{"compound": "Ge2Bi2Te5", "space_group": "P1", "system": "P1 order with 44% unlike pairs", "method": "GW (G₀W₀@r2SCAN)", "theoretical electronic band gap [eV]": 0.69}